formula  space group  system  theory  ionisation energy [eV]  expt.
corundum-type In2O3  R-3c  (0001) surface, 4.9 Å film  rVV10  5.69  In2O3 (Ia-3): ionisation energy = 8.15 eV